Computed values

According to r²SCAN-D4//ωB97X-D3(BJ), the gas-phase reaction CoCp(CO) + Si(OH)(NH2)3 → CoH(OSi(NH2)3)Cp(CO) (second reactant: a molecular model of a silanol on nitride; surface modeled: silicon nitride) (remark: not checked against measurements) has an activation enthalpy at 298 K (from separated reactants, singlet path) of 40.4 kJ/mol.
At the PBE0-D3(BJ)//ωB97X-D3(BJ) level, the gas-phase reaction MoOCl4 + cyclo[OSiH2OSiH2OSiH2OSiH2] → MoO(OSiH2OSiH2OSiH2OSiH2Cl)Cl3 (second reactant: a molecular model of a siloxane ring of four Si; surface modeled: silica) (remark: not checked against measurements) shows an activation enthalpy at 298 K (from separated reactants, singlet path) of 55.8 kJ/mol.
According to CCSD(T)//PBE0-D3(BJ), the gas-phase reaction InCl2(NHEt) → InHCl2 + HN=CHMe (remark: not checked against measurements) has an activation enthalpy at 298 K (one step) of 149.5 kJ/mol.
At the PBE0-D3(BJ)//ωB97X-D3(BJ) level, the gas-phase abstraction Ir(acac)(CO)2 + OH → Ir(CH3C(O)CHC(CH2)O)(CO)2 + H2O (acac: acetylacetonate) (remark: the same calculation in ωB97M-V missed its lab check on activation energies) shows an activation enthalpy at 298 K (from separated reactants, doublet path) of -15.2 kJ/mol.
According to CCSD(T)//PBE0-D3(BJ), the gas-phase reaction SiF3(NHEt) → SiHF3 + HN=CHMe (remark: not checked against measurements) has an activation enthalpy at 298 K (one step) of 315.3 kJ/mol.
At the ωB97M(2)//PBE0-D3(BJ) level, the gas-phase reaction Sn(OMe)4 + H2O → Sn(OH)(OMe)3 + MeOH (remark: not checked against measurements; the saddle lies below the separated products; the reactants first form a complex; the barrier from the reactants' complex may be much higher) shows an activation enthalpy at 298 K (one step, from separated reactants) of -13.5 kJ/mol.
At the CCSD(T)//PBE0-D3(BJ) level, the gas-phase reaction cyclo[C(CH2CH3)CH2CH2CH2CH2CH] → cyclo[C(CH2CH3)CHCH2CH2CHCH] + H2 (remark: the same calculation in ωB97M-V missed its lab check on main-group barriers) shows an activation enthalpy at 298 K (one step) of 260.3 kJ/mol.
At the ωB97M-V//ωB97X-D3(BJ) level, the gas-phase abstraction Ni(acac)2 + H → Ni(CH3C(O)CHC(CH2)O)(acac) + H2 (acac: acetylacetonate) (remark: this method missed its lab check on activation energies; a ground state's spin is unsure) shows an activation enthalpy at 298 K (from separated reactants, quartet path) of 29.0 kJ/mol.
According to ωB97M(2)//PBE0-D3(BJ), the gas-phase reaction PCl3 + H2O → PCl2(OH) + HCl (remark: not checked against measurements; the barrier from the reactants' complex may be much higher) has an activation enthalpy at 298 K (one step, from separated reactants) of 182.8 kJ/mol.
According to PBE0-D3(BJ)//ωB97X-D3(BJ), the gas-phase abstraction reaction of H atoms with NbF5 to give NbF4 and HF (remark: the same calculation in ωB97M-V missed its lab check on activation energies) has an activation enthalpy at 298 K (from separated reactants, doublet path) of 50.6 kJ/mol.
According to ωB97M-V//PBE0-D3(BJ), the gas-phase reaction Sn(iPr)(NMe2)3 + NH3 → Sn(NH2)(NMe2)3 + C3H8 (remark: not checked against measurements; the barrier from the reactants' complex may be much higher) has an activation enthalpy at 298 K (one step, from separated reactants) of 168.7 kJ/mol, a Gibbs energy of activation at 298 K and 1 bar (one step, from separated reactants) of 216 kJ/mol, a Gibbs energy of activation at 500 K and 1 bar (one step, from separated reactants) of 246 kJ/mol and a Gibbs energy of activation at 700 K and 1 bar (one step, from separated reactants) of 275 kJ/mol.
According to r²SCAN-D4//PBE0-D3(BJ), the gas-phase reaction MgMe2 + H2O → MgMe(OH) + CH4 (remark: not checked against measurements; the reactants first form a complex; the barrier from the reactants' complex may be much higher) has an activation enthalpy at 298 K (one step, from separated reactants) of -51.3 kJ/mol.
At the r²SCAN-D4//ωB97X-D3(BJ) level, the gas-phase proton-transfer reaction In(CH3)3 + HI → In(CH3)2I + CH4 (remark: the same calculation in ωB97M-V missed its lab check on activation energies) shows an activation enthalpy at 298 K (from separated reactants, singlet path) of -10.4 kJ/mol.
According to r²SCAN+rVV10//PBE0-D3(BJ), the gas-phase reaction Al(N(CH3)2)2(iPr-amd) → Al(CH3CH(CH3)NC(CH2)NCH(CH3)CH3)(N(CH3)2) + HN(CH3)2 (iPr-amd: N,N'-diisopropylacetamidinate) (remark: the same calculation in ωB97M-V missed its lab check on main-group barriers; the saddle lies below the separated products) has an activation enthalpy at 298 K (one step) of 156.1 kJ/mol.
At the ωB97M(2)//PBE0-D3(BJ) level, the gas-phase reaction Hf(MeCp)2Me(OMe) + HF → Hf(MeCp)2MeF + MeOH (remark: not checked against measurements; the reactants first form a complex; the barrier from the reactants' complex may be much higher) shows an activation enthalpy at 298 K (one step, from separated reactants) of -22.2 kJ/mol.
At the PBE0-D3(BJ) level, the gas-phase reaction Ir(allyl)(CO)2 + NH3 → Ir(NH2)(CO)2 + propene (remark: not checked against measurements; the saddle lies below the separated products; the barrier from the reactants' complex may be much higher) shows an activation enthalpy at 298 K (one step, from separated reactants) of 48.5 kJ/mol and an activation entropy at 298 K and 1 bar (one step, from separated reactants) of -149 J/(mol K).